DFT results

crystal & symmetry & system & theory & result \\
\hline
La2YO3 & P-3m1, No. 164 & +2.4% biaxial strain in the (0001) plane & HSE & mean atomic volume 16.1 Å3/atom \\
BaPdSb & P-6m2, No. 187 & - & GGA-PBEsol & single-crystal elastic constant C13 33.81 GPa; single-crystal elastic constant C33 65.90 GPa; single-crystal elastic constant C44 22.37 GPa; direction-averaged ωp 4.126 eV; intraband plasma frequency ωp (E ∥ ab) 4.916 eV; unscreened plasma frequency along c 1.653 eV \\
TiPtS3Se & P3m1, No. 156 & +0.8% biaxial strain in the (0001) plane & DFT-LDA & mean atomic volume 18.4 Å3/atom \\
Y2MoO6 & I-42m, No. 121 & - & PET-OMat-S (machine-learned potential) & Hill-averaged shear modulus GH 44.43 GPa; polycrystalline Young's modulus (Hill) 118.7 GPa; single-crystal elastic constant C11 153.1 GPa; single-crystal elastic constant C12 104.4 GPa; single-crystal elastic constant C13 91.14 GPa; single-crystal elastic constant C33 207.8 GPa \\
AgHg2TlSe2S2 & Cm & - & MS0 & formation energy -0.15 eV atom⁻¹ \\
Ag2GaBSSe3 & P1, No. 1 & +1% biaxial strain in the (001) plane & r²SCAN & calculated band gap Eg 1.56 eV \\
Cu3AsTe2Se2 & C2, No. 5 & +3% uniaxial strain along [001] & r2SCAN+SOC & density of states within about 0.2 eV of the Fermi energy 0.291 states/eV per atom \\
AlLa2Y & P4/mmm, No. 123 & - & OFR2 & calculated band gap Eg 0.00 eV \\